When ScInTe2 (R-3m) is calculated with PBEsol, the elastic stiffness c13 is 25.86 GPa, the elastic stiffness c33 is 65.93 GPa, the elastic stiffness c44 is 35.72 GPa, the VRH Poisson's ratio is 0.232, the polycrystalline longitudinal elastic wave velocity v_l is 3.450 km s⁻¹ and the transverse elastic wave velocity in the polycrystal is 2.037 km s⁻¹.
When BaIn2O4 (I4/mmm) is calculated with r2SCAN+D3(BJ), the elastic stiffness c13 is 86.90 GPa, the elastic stiffness c33 is 277.4 GPa, the elastic stiffness c44 is 41.71 GPa, the VRH Poisson's ratio is 0.310, the polycrystalline longitudinal elastic wave velocity v_l is 5.190 km s⁻¹ and the transverse elastic wave velocity in the polycrystal is 2.726 km s⁻¹.
When Mg2Cd2SSe3 (P3m1) is calculated with PBEsol, the elastic stiffness c13 is 38.07 GPa, the elastic stiffness c33 is 78.71 GPa, the elastic stiffness c44 is 13.67 GPa, the VRH Poisson's ratio is 0.366, the polycrystalline longitudinal elastic wave velocity v_l is 4.113 km s⁻¹ and the transverse elastic wave velocity in the polycrystal is 1.888 km s⁻¹.
When NiCo2Al3 (No. 139) is calculated with r2SCAN, the elastic stiffness c13 is 130.9 GPa, the elastic stiffness c33 is 281.2 GPa, the elastic stiffness c44 is 148.8 GPa, the max. atomic spin moment m_s is 0.952 Bohr magnetons, the VRH Poisson's ratio is 0.242 and the polycrystalline longitudinal elastic wave velocity v_l is 7.247 km s⁻¹.
We ran r2SCAN+D3(BJ) on LaFAt2 (No. 160) and found that its elastic stiffness c13 is 8.43 GPa, its elastic stiffness c33 is 30.61 GPa, its elastic stiffness c44 is 6.43 GPa and its VRH Poisson's ratio is 0.289.
We ran PBEsol on Mn2Ir3Ge (No. 194) (remark: not the ground state) and found that its elastic stiffness c13 is 134.7 GPa, its elastic stiffness c33 is 352.4 GPa, its elastic stiffness c44 is 10.58 GPa, its max. atomic spin moment m_s is 3.946 Bohr magnetons, its VRH Poisson's ratio is 0.411 and its polycrystalline longitudinal elastic wave velocity v_l is 4.325 km s⁻¹.
When RuCo6Ni (No. 123) is calculated with PBEsol, the elastic stiffness c13 is 186.5 GPa, the elastic stiffness c33 is 355.3 GPa, the elastic stiffness c44 is 186.3 GPa, the max. atomic spin moment m_s is 1.639 Bohr magnetons, the VRH Poisson's ratio is 0.265 and the polycrystalline longitudinal elastic wave velocity v_l is 6.532 km s⁻¹.
When ordered MnIr2Ga0.5Al0.5 (No. 123) is calculated with LDA, the elastic stiffness c13 is 234.1 GPa, the elastic stiffness c33 is 349.5 GPa, the elastic stiffness c44 is 158.1 GPa, the max. atomic spin moment m_s is 3.355 Bohr magnetons, the atomic orbital magnetic moment (most magnetic element) is 0.108 Bohr magnetons and the VRH Poisson's ratio is 0.329.
We ran r2SCAN on Mg2CuAlTe4 (I-42m) and found that its elastic stiffness c13 is 37.46 GPa, its elastic stiffness c33 is 63.94 GPa, its elastic stiffness c44 is 23.31 GPa, its VRH Poisson's ratio is 0.322, its polycrystalline longitudinal elastic wave velocity v_l is 3.958 km s⁻¹ and its transverse elastic wave velocity in the polycrystal is 2.026 km s⁻¹.
When BiTlF6 (No. 148) is calculated with PBEsol (remark: doubtful: it relaxed to a cell whose proportions differ from the given one's by over 8%), the elastic stiffness c13 is 11.17 GPa, the elastic stiffness c33 is 34.89 GPa, the elastic stiffness c44 is 20.56 GPa, the VRH Poisson's ratio is 0.068, the polycrystalline longitudinal elastic wave velocity v_l is 1.901 km s⁻¹ and the transverse elastic wave velocity in the polycrystal is 1.295 km s⁻¹.
When Os2B3 (No. 194) is calculated with PBEsol (remark: doubtful), the elastic stiffness c13 is 213.5 GPa.
We ran HSE06 on Hg2Mg5S7 (I-4m2) and found that its elastic stiffness c13 is 52.21 GPa, its elastic stiffness c33 is 71.27 GPa, its elastic stiffness c44 is 30.02 GPa, its VRH Poisson's ratio is 0.349, its polycrystalline longitudinal elastic wave velocity v_l is 4.782 km s⁻¹ and its transverse elastic wave velocity in the polycrystal is 2.302 km s⁻¹.
When SnSi5C6 (No. 115) is calculated with GFN1-xTB (tight binding), the elastic stiffness c13 is 135.1 GPa, the elastic stiffness c33 is 302.8 GPa, the elastic stiffness c44 is 147.0 GPa, the VRH Poisson's ratio is 0.243, the Vickers hardness (empirical model) is 18.52 GPa and the polycrystalline longitudinal elastic wave velocity v_l is 9.555 km s⁻¹.
When Tl2MgBr2Cl2 (I4/mmm) is calculated with PBEsol, the elastic stiffness c13 is 15.98 GPa, the elastic stiffness c33 is 46.76 GPa, the elastic stiffness c44 is 4.73 GPa, the VRH Poisson's ratio is 0.337, the polycrystalline longitudinal elastic wave velocity v_l is 2.693 km s⁻¹ and the transverse elastic wave velocity in the polycrystal is 1.335 km s⁻¹.
We ran PBEsol on Ac2OH4 (No. 166) and found that its elastic stiffness c13 is 32.38 GPa, its elastic stiffness c33 is 135.9 GPa, its elastic stiffness c44 is 30.99 GPa, its VRH Poisson's ratio is 0.320, its polycrystalline longitudinal elastic wave velocity v_l is 3.917 km s⁻¹ and its transverse elastic wave velocity in the polycrystal is 2.015 km s⁻¹.
When 3R-calcium disilicide (No. 166) is calculated with PBEsol, the elastic stiffness c13 is 25.51 GPa, the elastic stiffness c33 is 136.2 GPa, the elastic stiffness c44 is 46.09 GPa, the VRH Poisson's ratio is 0.205, the polycrystalline longitudinal elastic wave velocity v_l is 7.296 km s⁻¹ and the transverse elastic wave velocity in the polycrystal is 4.445 km s⁻¹.
When HfRuGe (P-6m2) is calculated with PBEsol, the elastic stiffness c13 is 95.27 GPa, the elastic stiffness c33 is 276.9 GPa, the elastic stiffness c44 is 49.13 GPa, the VRH Poisson's ratio is 0.367, the polycrystalline longitudinal elastic wave velocity v_l is 4.685 km s⁻¹ and the transverse elastic wave velocity in the polycrystal is 2.150 km s⁻¹.
We ran PBEsol on ordered Na0.5Li0.5NbS2 (No. 164) and found that its elastic stiffness c13 is 39.78 GPa, its elastic stiffness c33 is 139.8 GPa, its elastic stiffness c44 is 48.18 GPa, its VRH Poisson's ratio is 0.226, its polycrystalline longitudinal elastic wave velocity v_l is 6.104 km s⁻¹ and its transverse elastic wave velocity in the polycrystal is 3.633 km s⁻¹.
When Nb2Ir2GaBi (No. 122) (at the lattice parameters of Nb2Co2GaBi) is calculated with PBEsol, the elastic stiffness c13 is 284.0 GPa, the elastic stiffness c33 is 427.8 GPa, the elastic stiffness c44 is 87.90 GPa, the VRH Poisson's ratio is 0.386, the polycrystalline longitudinal elastic wave velocity v_l is 5.584 km s⁻¹ and the transverse elastic wave velocity in the polycrystal is 2.404 km s⁻¹.
When TaMoC2 (No. 187) is calculated with HSE06, the elastic stiffness c13 is 147.8 GPa, the elastic stiffness c33 is 901.9 GPa, the elastic stiffness c44 is 176.6 GPa, the VRH Poisson's ratio is 0.255, the polycrystalline longitudinal elastic wave velocity v_l is 7.309 km s⁻¹ and the transverse elastic wave velocity in the polycrystal is 4.192 km s⁻¹.
When RbLaS2 (No. 166) is calculated with r2SCAN, the elastic stiffness c13 is 23.31 GPa, the elastic stiffness c33 is 61.28 GPa, the elastic stiffness c44 is 22.16 GPa, the VRH Poisson's ratio is 0.256, the polycrystalline longitudinal elastic wave velocity v_l is 4.293 km s⁻¹ and the transverse elastic wave velocity in the polycrystal is 2.458 km s⁻¹.
When AgInSiSe4 (No. 82) is calculated with PBEsol, the elastic stiffness c13 is 26.92 GPa, the elastic stiffness c33 is 49.35 GPa, the elastic stiffness c44 is 24.59 GPa, the VRH Poisson's ratio is 0.268, the polycrystalline longitudinal elastic wave velocity v_l is 3.355 km s⁻¹ and the transverse elastic wave velocity in the polycrystal is 1.888 km s⁻¹.
We ran PBEsol on LaFe2Ga (No. 194) (at the lattice parameters of LaFe2Si) and found that its elastic stiffness c13 is 54.78 GPa, its elastic stiffness c33 is 153.0 GPa, its elastic stiffness c44 is 18.29 GPa, its max. atomic spin moment m_s is 0.977 Bohr magnetons, its VRH Poisson's ratio is 0.343 and its polycrystalline longitudinal elastic wave velocity v_l is 4.912 km s⁻¹.
We ran rVV10 on ScAl3S4F4 (No. 156) (at the lattice parameters of Al3GaS4F4) and found that its elastic stiffness c13 is 29.57 GPa, its elastic stiffness c33 is 36.75 GPa, its elastic stiffness c44 is 9.31 GPa and its VRH Poisson's ratio is 0.348.
When Na3ClBr2 (No. 164) is calculated with LDA, the elastic stiffness c13 is 20.79 GPa, the elastic stiffness c33 is 42.27 GPa, the elastic stiffness c44 is 20.44 GPa, the VRH Poisson's ratio is 0.269, the polycrystalline longitudinal elastic wave velocity v_l is 3.916 km s⁻¹ and the transverse elastic wave velocity in the polycrystal is 2.203 km s⁻¹.
When Hf2MnIn (No. 123) is calculated with AM05, the elastic stiffness c13 is 109.0 GPa, the elastic stiffness c33 is 120.8 GPa, the elastic stiffness c44 is 64.25 GPa, the VRH Poisson's ratio is 0.319, the polycrystalline longitudinal elastic wave velocity v_l is 4.045 km s⁻¹ and the transverse elastic wave velocity in the polycrystal is 2.084 km s⁻¹.
We ran PBEsol on ordered In0.2Ga0.4Al0.4P (No. 119) and found that its elastic stiffness c13 is 61.24 GPa, its elastic stiffness c33 is 122.7 GPa, its elastic stiffness c44 is 57.60 GPa, its VRH Poisson's ratio is 0.268, its Vickers hardness (empirical model) is 6.775 GPa and its polycrystalline longitudinal elastic wave velocity v_l is 6.249 km s⁻¹.
When Ti2GaC (No. 160) is calculated with HSE06, the elastic stiffness c13 is 60.78 GPa, the elastic stiffness c33 is 307.0 GPa, the elastic stiffness c44 is 105.9 GPa, the VRH Poisson's ratio is 0.186, the polycrystalline longitudinal elastic wave velocity v_l is 7.621 km s⁻¹ and the transverse elastic wave velocity in the polycrystal is 4.732 km s⁻¹.
We ran r2SCAN on PbGeTeO6 (No. 149) and found that its elastic stiffness c13 is 65.34 GPa, its elastic stiffness c33 is 129.4 GPa, its elastic stiffness c44 is 43.84 GPa, its VRH Poisson's ratio is 0.302, its polycrystalline longitudinal elastic wave velocity v_l is 5.279 km s⁻¹ and its transverse elastic wave velocity in the polycrystal is 2.814 km s⁻¹.
We ran r2SCAN on Ba2PdTe (R-3m) and found that its elastic stiffness c13 is 21.92 GPa, its elastic stiffness c33 is 45.70 GPa, its elastic stiffness c44 is 21.17 GPa, its VRH Poisson's ratio is 0.272, its polycrystalline longitudinal elastic wave velocity v_l is 3.075 km s⁻¹ and its transverse elastic wave velocity in the polycrystal is 1.720 km s⁻¹.
When Mg2SnTe4 (No. 121) is calculated with SG4, the elastic stiffness c13 is 19.85 GPa, the elastic stiffness c33 is 32.02 GPa, the elastic stiffness c44 is 16.05 GPa, the VRH Poisson's ratio is 0.297, the polycrystalline longitudinal elastic wave velocity v_l is 2.549 km s⁻¹ and the transverse elastic wave velocity in the polycrystal is 1.370 km s⁻¹.
We ran r2SCAN+D3(BJ) on ZrTe2 (R-3m) and found that its elastic stiffness c13 is 8.87 GPa, its elastic stiffness c33 is 34.51 GPa, its elastic stiffness c44 is 4.64 GPa and its VRH Poisson's ratio is 0.280.